First-principles data

[PBE] HfZrNb2O8 (P2/m): electronic density of states near the Fermi level (within about 0.4 eV) = 0.639 states/eV per atom
[r2SCAN] LaPd2Ge2 (I4/mmm, no. 139), at the lattice parameters of LaNi2Ge2: mean nearest-neighbor separation = 2.567 Å, mean Pd-site bond distance (CN = 4) = 2.456 Å
[WC] Hf3NbN4 (P4/mmm, no. 123) (remark: doubtful: it includes the strain energy of another functional's geometry): heat of formation = -1.70 eV atom⁻¹
[PBE0] KSrHfBiO6 (F-43m, no. 216): calculated band-gap energy = 3.81 eV
[SevenNet-0 (machine-learned potential)] Pt2SeTe3 (C2/m, no. 12) (remark: doubtful: it relaxed to a cell whose proportions differ from the given one's by over 8%): heat of formation = -0.43 eV atom⁻¹
[PBE] SiSn (P63mc): average volume per atom = 27.9 Å^3/atom
[MACE-MPA-0 (machine-learned potential)] CuPt-ordered Ga2PAs (R3m, no. 160): average volume per atom = 22.2 Å^3/atom
[PBEsol] dolomite-type BaB2TiO6, uniaxial ε_[0001] = +3%, ε⊥ = 0: static dielectric constant ε0 = 18.8; vs lab value: unstrained BaB2TiO6 (R-3): static permittivity 11.5 (ceramic, microwave frequency)
[PW91] AlHO2, two-dimensional (2D) nanosheet (remark: doubtful): ionization potential = 6.12 eV
[WC] LaIrGe3 (I4mm, no. 107): electronic density of states near the Fermi level (within about 0.2 eV) = 0.313 states/eV per atom
[r2SCAN+rVV10] lithium metagallate (P4mm, no. 99): calculated minimum direct energy gap = 1.186 eV; vs lab value: LiGaO2 (orthorhombic, Pna21): band gap 5.6 eV
[PBEsol] TiTaC2 (P4/mmm, no. 123): electronic density of states near the Fermi level (within about 0.2 eV) = 0.294 states/eV per atom, average vF = 6.840 10⁵ m/s, modulus of rigidity (Hill average) = 230.3 GPa, polycrystalline Young's modulus (Hill) = 553.5 GPa, C11 = 601.9 GPa, C12 = 209.1 GPa